First-principles data

According to SevenNet-0 (machine-learned potential), a (101)-oriented surface of Ba3In2O4S2 (space group I4/mmm, #139) (4.2 Å thick layer) has an E_surf of 0.61 J/m2.

According to DFT (PBEsol), a (010)-oriented surface of In3Al2P5 (space group Cm, #8) (6.1 Å thick layer) has an E_surf of 0.85 J/m2.

According to PET-MAD-S 1.6 (machine-learned potential), the (110) surface of Sr4Mg5La (space group P4/mmm) (5.7 Å film) has an E_surf of 0.53 J/m2.

According to DFT (r2SCAN), a (101)-oriented surface of HfTi3Mn2 (space group P4/mmm, #123) (5.7 Å thick layer) (remark: doubtful) has an E_surf of 1.65 J/m2.